r2SCAN-D4/SMD//B3LYP-D4 run on the aqueous cleavage of the Si-As bond of SiF3-AsH2 (a cluster model of arsenic-doped silicon) by HF2⁻, 3 further explicit waters, etchant at 1 mol/L, associative path (remark: this method missed its lab check; no saddle was found, so a constrained structure stands in for it) finished: first transition-state free energy referenced to the reactants at infinite separation (silicon–fluorine bond formation, 25 °C) = 29.5 kJ mol⁻¹
LC-ωPBE-D3(BJ)/SMD//B3LYP-D4 run on the aqueous cleavage of the Si-H bond of SiH-H on an edge of a ten-atom cage cut from silicon and capped with H, as on a (100) face (a cluster model of silicon) by NH2O⁻, 3 further explicit waters, etchant at 1 mol/L, associative path (remark: this method missed its lab check; in ωB97M-V/SMD it lies below a neighboring minimum, so is no barrier from that side) finished: first transition-state free energy referenced to the reactants at infinite separation (silicon–oxygen bond formation, 25 °C) = 29.5 kJ mol⁻¹